Calculated properties

L-cysteine form I (C₃H₇NO₂S)
functional: HSE06+D3(BJ)
remark: doubtful
hole mass (harmonic mean over directions): 8.908 m_e

wurtzite-derived Zn₂PN₃, +2.4% uniaxial strain parallel to [100]
functional: GLLB-SC
remark: doubtful
hole mass (harmonic mean over directions): 0.944 m_e